Calculated properties

Compound; Space group; Functional; Result
ZrCu2Zn9; P6/mmm; r2SCAN meta-GGA; "average QTAIM charge of Zr 1.12 e; average QTAIM charge of Cu -0.30 e; average QTAIM charge of Zn -0.06 e"
Cr3CoPd12; P4/mmm; r2SCAN meta-GGA; "average QTAIM charge of Cr 1.02 e; average QTAIM charge of Co 0.59 e; average QTAIM charge of Pd -0.30 e"
Hf15SiO32; P1; r2SCAN meta-GGA; "average QTAIM charge of Hf 2.73 e; average QTAIM charge of Si 3.28 e; average QTAIM charge of O -1.38 e"
Sc4Ni3; C2/m; r2SCAN meta-GGA; "average QTAIM charge of Sc 1.38 e; average QTAIM charge of Ni -1.84 e"
RaSe3; P-42_1m; r2SCAN+rVV10; "average QTAIM charge of Ra 1.49 e; average QTAIM charge of Se -0.50 e"
Zr3TiZn2; Cmmm; r2SCAN meta-GGA; "average QTAIM charge of Zr 0.77 e; average QTAIM charge of Ti 0.24 e; average QTAIM charge of Zn -1.28 e"
CuMg14NiO16; Pmmm; r2SCAN+U; "average QTAIM charge of Cu 1.16 e; average QTAIM charge of Mg 1.74 e; average QTAIM charge of Ni 1.24 e; average QTAIM charge of O -1.68 e"
CaIr2In3; Cmcm; r2SCAN meta-GGA; "average QTAIM charge of Ca 1.37 e; average QTAIM charge of Ir -1.26 e; average QTAIM charge of In 0.38 e"
Sc2GaN; R-3m; r2SCAN meta-GGA; "average QTAIM charge of Sc 1.63 e; average QTAIM charge of Ga -1.28 e; average QTAIM charge of N -1.97 e"
ScGa6Al2; P2_1/c; r2SCAN meta-GGA; "average QTAIM charge of Sc 1.37 e; average QTAIM charge of Ga -0.46 e; average QTAIM charge of Al 0.69 e"
Nb3Co3N; Fd-3m; r2SCAN meta-GGA; "average QTAIM charge of Nb 1.10 e; average QTAIM charge of Co -0.51 e; average QTAIM charge of N -1.79 e"
La2Pd6GaSi; Pmmn; r2SCAN meta-GGA; "average QTAIM charge of La 1.67 e; average QTAIM charge of Pd -0.70 e; average QTAIM charge of Ga 0.25 e; average QTAIM charge of Si 0.57 e"
Au8InGe2; C2/m; r2SCAN meta-GGA; "average QTAIM charge of Au -0.23 e; average QTAIM charge of In 0.92 e; average QTAIM charge of Ge 0.44 e"
CaSbSe2F; P4/nmm; r2SCAN+rVV10; "average QTAIM charge of Ca 1.62 e; average QTAIM charge of Sb 1.01 e; average QTAIM charge of Se -0.88 e; average QTAIM charge of F -0.86 e"
Sc4HfAl3; P4/mmm; r2SCAN meta-GGA; "average QTAIM charge of Sc 1.26 e; average QTAIM charge of Hf -0.99 e; average QTAIM charge of Al -1.35 e"
SrCeO2I; Cmcm; r2SCAN+U; "average QTAIM charge of Sr 1.58 e; average QTAIM charge of Ce 2.00 e; average QTAIM charge of O -1.39 e; average QTAIM charge of I -0.81 e"